| formula | case | method | remark | E_seg relative to the same defect in bulk CuAl₂ (negative = bound) [eV] |
|---|---|---|---|---|
| diffusion of the Al vacancy along the coincidence interface of Al-terminated θ-CuAl2(001) with O-terminated α-quartz SiO2(0001) | 3:5 supercell match, relative rotation 15°, with the strain (3.5% and -0.4%) applied to SiO₂ | PBEsol | the same calculation in r2SCAN missed its lab check; an idealized interface; may depend on the cell's width | -1.30 |